At the r2SCAN level, Sc on In's site in zinc-blende InAs (F-43m) (neutral) shows a radial distance R of the 4 nearest As atoms from Sc of 2.64 angstrom.